Computed values

With HSE06, we obtain for SrPtF6 [Fm-3m] (+3% biaxial strain in the (001) plane) a calculated smallest valence-to-conduction band gap at the same k-point of 4.788 eV, a strain energy of 12.15 meV/atom and a mean in-plane stress (negative in compression) of 3.197 GPa.

With r²SCAN, we obtain for AlMnPd6 [P4/mmm] an elastic stiffness constant C13 of 155.7 GPa, an elastic stiffness constant C33 of 203.1 GPa, an elastic stiffness constant C44 of 83.08 GPa, a maximum atom-resolved spin moment of 4.237 μB, a VRH Poisson's ratio of 0.388 and an isotropic aggregate V_P of 4.702 km/s.

Calculations on SrPb2SnTe3S [Pm] (+2% [100] uniaxial strain, lateral dimensions fixed) with PET-OMAD-S (machine-learned potential) yield a strain energy of 2.334 meV/atom and a σ_uniaxial (tensile > 0) of 1.126 GPa.

With optPBE-vdW, we obtain for La3Ni2Sn7 [Cmmm] (uniaxially strained by -2.4% along [010]) an electronic density of states near the Fermi level (within about 0.4 eV) of 0.458 states/eV per atom.

Calculations on YAgAl [Pnma] with PBEsol yield an electronic density of states near the Fermi level (within about 0.4 eV) of 0.645 states/eV per atom, a G_H of 43.57 GPa, a Hill Young's modulus E_H of 111.6 GPa, a relative total energy (Imm2 phase taken as zero) of 10.10 meV/atom, a VRH Poisson's ratio of 0.281 and an isotropic aggregate V_P of 4.900 km/s.

With HSE06, we obtain for ordered Mg0.5Hg0.5S0.25Se0.75 [R3m] (uniaxially strained by -0.75% along [1-100]) a lattice parameter along the a axis of 4.226 Å, a unit-cell parameter c of 41.51 Å, a ρ_calc of 5.548 g/cm³, an average distance from each atom to its closest neighbor of 2.565 Å, a shortest bond length from Se to its first coordination sphere of 2.575 Å and a longest Se bond length in the first coordination shell of 2.668 Å.

Calculations on HZnOF [Pmn2_1] with SevenNet-0 (machine-learned potential) yield a formation energy from the elements of -1.65 eV/atom.

With rev-vdW-DF2, we obtain for InGeS3 [C2/m] (at 0.5 GPa) an average electron effective mass of 0.30 m_e.

With PET-OMAD-S (machine-learned potential), we obtain for Ba2InTe4 [P2_1/m] (+3% (001) biaxial strain) a strain energy of 8.576 meV/atom and a mean in-plane stress (negative in compression) of 1.242 GPa.

Calculations on SmMgPO [R-3m] with PBEsol yield a ρ_calc of 5.079 g/cm³, an average distance from each atom to its closest neighbor of 2.361 Å, a lattice parameter along the a axis of 4.052 Å, a unit-cell parameter c of 30.57 Å and an average distance from the Sm site to its 4 nearest neighbors of 2.360 Å.

Calculations on Li7Nb12S24 [P-1] with r²SCAN yield a V/N of 17.8 Å³/atom.

With r²SCAN, we obtain for CdSc2Zr [P4/mmm] (+0.75% (001) biaxial strain) a calculated band gap of 0.00 eV.